Calculated properties

Q: What does MACE-MPA-0 (machine-learned potential) give for ThHfPd6 in P63/mmc?
A: The volume is 17 Å³/atom.

Task: estimate the PBEsol result for GePt2SiTi2 in R3m, no. 160.
Answer: elastic Debye temperature 348.1 K

Q: What does PBE give for scheelite CaO4W?
A: The lattice constant a is 5.304 Å and the lattice constant c is 11.52 Å.
Experiment gives CaO4W (I41/a) a = 5.25, c = 11.39 Å (scheelite).

Q: What does PET-OMAD-S (machine-learned potential) give for a neutral interstitial hydrogen atom (H_{i}) in InN in I4/mmm, no. 139 (biaxially strained by -0.75% in the (001) plane, supercell of 32 atoms, indium-rich)?
A: The formation energy is 0.5 eV.

Task: estimate the PBE result for the (10-10) surface of In2AlP3 in P-3m1 (13.2 Å film).
Answer: work function 4.5 eV

Q: What does r2SCAN give for the (010) surface of beta-Ag2Te in P21/c (8.8 Å film)?
A: The electron affinity is 4.7 eV.

Task: estimate the PBE result for the (010) surface plane of AlGaIn2N4 in Cm, no. 8 (8.4-Å-thick slab).
Answer: ionization energy 5.4 eV

Q: What does LDA give for Ga2SeTe in R3m, no. 160?
A: The volume is 26 Å³/atom.

Q: What does PBEsol give for the (100) surface plane of HfMoN2 in Pnnm, no. 58 (5.0-Å-thick slab)?
A: The surface energy is 2.3 J/m2.

Task: estimate the r2SCAN result for Na substituting for K (8-fold site) in K3TaO8 in I-42m (1 in 6) (remark: doubtful: it includes the strain energy of another functional's geometry).
Answer: substitution energy 0.6 eV

Q: What does PBE give for the (001) surface plane of Fe2Mn in Fmmm, no. 69 (12.1-Å-thick slab)?
A: The work function is 4.8 eV.

Q: What does PBE give for the (110) surface plane of Ru2TiW in P4/mmm, no. 123 (12.5-Å-thick slab)?
A: The work function is 4.5 eV.

Q: What does LDA give for the (110) surface of Na2PtH6 in Fm-3m (10.2 Å film)?
A: The electron affinity is 2.9 eV.

Q: What does r²SCAN+D3(BJ) give for Ga2In4Se5Te in Cm, no. 8?
A: The mean spacing of the layers is 8.420 Å.

Task: estimate the PBE result for the (110) surface plane of PdPt in I4_1/amd, no. 141 (8.4-Å-thick slab).
Answer: mean distance to the nearest neighbour 2.699 Å, distance between the film's outermost nuclei 7.003 Å and shortest distance between two atoms 2.652 Å

Task: estimate the revPBE+D3 result for a neutral O vacancy (site 1 of 3) in θ-Al2O3 in C2/m (30-atom cell, Al-rich) (remark: doubtful: it includes the strain energy of another functional's geometry).
Answer: formation energy 1.6 eV

Q: What does optB86b-vdW give for Ag3Li3Ga2 in P-6m2?
A: The density of states within about 0.4 eV of the Fermi level is 0.344 states/eV per atom.

Task: estimate the LDA result for the (001) surface of HfP in Fm-3m (7.9 Å film).
Answer: density of states within about 0.2 eV of the Fermi level 0.455 states/eV per atom

Task: estimate the PBE result for O2Ti in Pnma, no. 62.
Answer: lattice constant a 5.979 Å, lattice constant b 3.773 Å, lattice constant c 9.069 Å, density 2.592 g/cm³, mean distance to the nearest neighbour 1.843 Å and shortest distance between two atoms 1.787 Å
When O2Ti (tetragonal) is measured, the density is 4.27 g/cm³.

Task: estimate the MACE-MPA-0 (machine-learned potential) result for CdMgO4Zn2 in Pm, no. 6.
Answer: volume 14 Å³/atom

Q: What does PBE0@PBE give for the (110) surface plane of pyrite-type Se2Zn in Pa-3, no. 205 (8.8-Å-thick slab)?
A: The calculated smallest direct gap is 2.611 eV.

Q: What does vdW-DF give for the (100) surface plane of GeO4Si in P2_1, no. 4 (4.4-Å-thick slab)?
A: The ionization energy is 8.4 eV.

Q: What does PBEsol give for a gallium atom occupying a silicon lattice site (Ga_{Si}) in HfMgO7Si2 in C2, no. 5 (1 of 6 replaced)?
A: The net spin moment of the cell is 0.998 μB and the largest spin moment on one atom is 0.135 μB.

Q: What does PBE+D3(BJ) give for a bromine atom occupying a sulfur lattice site (Br_{S}) (site 2 of 3) in HfS3SeSn in P3m1, no. 156 (1 of 12 replaced)?
A: The substitution energy is 0.2 eV.

Task: estimate the PBE result for Hf2O8TiZr in C222, no. 21.
Answer: mean electronic relative permittivity 4.747 and long-wavelength refractive index (mean over directions) 2.179

Task: estimate the PBE result for the (001) surface of orthorhombic LaInO3 in Pnma (8.7 Å film).
Answer: calculated smallest direct gap 2.017 eV

Q: What does PBE+D3(BJ) give for MoS6Se2W3 in Cm, no. 8?
A: The calculated smallest direct gap is 1.462 eV.

Task: estimate the PBE+D3(BJ) result for a bromine atom occupying a sulfur lattice site (Br_{S}) (next to 3 V) in S4VW in P-6m2, no. 187 (with 25% bromine).
Answer: net spin moment of the cell 0.000 μB and largest spin moment on one atom 0.000 μB

Q: What does PBEsol give for the (100) surface plane of AlNO4 in I-4, no. 82 (9.2-Å-thick slab) (remark: doubtful: it includes the strain energy of another functional's geometry)?
A: The surface energy is -0.6 J/m2.

Q: What does HSE06@PBE give for a sheet of Pt4S5Se3?
A: The calculated band gap is 2.3 eV.

Task: estimate the vdW-DF-cx result for the neutral germanium vacancy (V_{Ge}) (site 6 of 8) in Ge4Si3Sn in Cm, no. 8 (48-atom simulation cell) (remark: doubtful: the moment doesn't fit the electron count, so bands are partly filled on this k-mesh).
Answer: net spin moment of the cell 0.935 μB and largest spin moment on one atom 0.157 μB

Q: What does PBE give for the (11-20) surface plane of wurtzite TeZn in P6_3mc, no. 186 (6.5-Å-thick slab)?
A: The ionization energy is 5.5 eV.
Measurements on TeZn (F-43m) find an ionisation energy of 5.79 eV.